DFT results

We ran r²SCAN on InSe4Y5(001) surface (#87) (8.7 Å film) and found that its surface energy is 0.63 J/m².
When AgNiPt2(11-20) surface (#166) (4.1 Å film) is calculated with HISS (remark: doubtful: it includes the strain energy of another functional's geometry), the surface energy is 1.75 J/m².
We ran PBEsol on BaMg2Sn2(100) surface (#129) (4.9 Å film) and found that its surface energy is 0.70 J/m².
When AsB2InP2(11-20) surface (#156) (3.5 Å film) is calculated with PET-OMAD-S (machine-learned potential), the surface energy is 0.55 J/m².
When PdRuSc2(110) surface (#123) (9.1 Å film) is calculated with LDA (VWN) (remark: doubtful: it includes the strain energy of another functional's geometry), the surface energy is 1.97 J/m².
When alpha-Li2O(311) surface (9.7 Å film) is calculated with rigid-ion Morse (force field), the surface energy is 1.45 J/m².
When GeNiZr(11-20) surface (#186) (4.1 Å film) is calculated with SevenNet-0 (machine-learned potential), the surface energy is 1.82 J/m².
We ran PET-OMat-S (machine-learned potential) on AgMgP(110) surface (#216) (6.4 Å film) and found that its surface energy is 0.66 J/m².
We ran PET-MAD-S 1.6 (machine-learned potential) on AtC2Ca2(010) surface (#15) (4.2 Å film) and found that its surface energy is 0.56 J/m².
When CrNb3(110) surface (#225) (11.2 Å film) is calculated with r²SCAN, the surface energy is 2.36 J/m².
We ran LDA on HgNaPS4(100) surface (#82) (9.5 Å film) (remark: doubtful: it includes the strain energy of another functional's geometry) and found that its surface energy is 0.22 J/m².
We ran r²SCAN on Co5NiRu(11-20) surface (#160) (3.8 Å film) and found that its surface energy is 2.54 J/m².
We ran LDA on As2U(100) surface (#129) (9.8 Å film) (remark: doubtful: it includes the strain energy of another functional's geometry) and found that its surface energy is 1.64 J/m².
We ran PBEsol on AsSc3Te2(010) surface (#15) (6.0 Å film) and found that its surface energy is 1.23 J/m².
When AgY3Zn2(110) surface (#123) (5.0 Å film) is calculated with WC (remark: doubtful: it includes the strain energy of another functional's geometry), the surface energy is 1.39 J/m².
We ran HISS+SOC on the (100) surface of Cd5S4Se (I-4) (4.6 Å film) (remark: doubtful: it includes the strain energy of another functional's geometry) and found that its surface energy is 0.68 J/m².